## monoclinic HfO2, Ta substituting for Hf, charge -1, spin 1, about C1 symmetry, nucleus: O with 2 Hf at 2.00 to 2.07 Å and 1 Ta at 2.11 Å, 2.11 Å from the atom with the most spin
HSE06 results
isotropic ¹⁷O hyperfine coupling a: 3.57 MHz
axial ¹⁷O hyperfine coupling b (A∥ = a + 2b): -1.74 MHz
quadrupole coupling eQVzz/h of ¹⁷O: -1.60 MHz
field-gradient asymmetry η: 0.59
net spin on the atom (in its Voronoi cell): 0.085 electrons
net s spin on the atom (in its PAW sphere): -0.001 electrons

## α-quartz SiO2 [P3221], C on Si's site next to a vacancy of O, charge +1, spin 1/2, about C1 symmetry, nucleus: O with 1 C at 1.27 Å and 1 Si at 1.70 Å, 3.95 Å from the atom with the most spin
HSE06 results
remark: this charge is never the stable one
isotropic ¹⁷O hyperfine coupling a: -3.92 MHz
axial ¹⁷O hyperfine coupling b (A∥ = a + 2b): -0.86 MHz
quadrupole coupling eQVzz/h of ¹⁷O: -9.75 MHz
field-gradient asymmetry η: 0.68
net spin on the atom (in its Voronoi cell): 0.015 electrons
net p spin on the atom (in its PAW sphere): 0.003 electrons

## InGaZnO4 [P2/m, no. 10], N substituting for O paired with Al substituting for Ga, Ga and Zn ordered in rows, charge +2, spin 1/2, on the O site with 2 Ga and 2 Zn at a mean 1.99 Å, about Cs symmetry, nucleus: O with 1 N at 1.37 Å, 1 Al at 2.04 Å and 1 In at 2.23 Å, 1.37 Å from the atom with the most spin
DD-PBE0 on HSE06 geometries results
isotropic ¹⁷O hyperfine coupling a: -34.1 MHz
axial ¹⁷O hyperfine coupling b (A∥ = a + 2b): -59.9 MHz
quadrupole coupling eQVzz/h of ¹⁷O: -10.7 MHz
net spin on the atom (in its Voronoi cell): 0.340 electrons

## α-Al2O3 [R-3c, no. 167], O vacancy, charge -1, spin 1/2, about C1 symmetry, nucleus: O with 4 Al at 1.84 to 2.04 Å, 2.04 Å from the atom with the most spin
DD-PBE0 on HSE06 geometries results
remark: this charge is never the stable one
isotropic ¹⁷O hyperfine coupling a: -50.7 MHz
axial ¹⁷O hyperfine coupling b (A∥ = a + 2b): -5.71 MHz
quadrupole coupling eQVzz/h of ¹⁷O: 2.75 MHz
net spin on the atom (in its Voronoi cell): 0.047 electrons

## ZnO, Ru substituting for Zn, charge +3, spin 1/2, about Cs symmetry, nucleus: O with 1 Ru at 2.01 Å and 3 Zn at 2.06 to 2.08 Å, 2.01 Å from the atom with the most spin
PBEsol on HSE06 geometries results
isotropic ¹⁷O hyperfine coupling a: -2.63 MHz
axial ¹⁷O hyperfine coupling b (A∥ = a + 2b): -9.68 MHz
quadrupole coupling eQVzz/h of ¹⁷O: -3.24 MHz
net spin on the atom (in its Voronoi cell): 0.058 electrons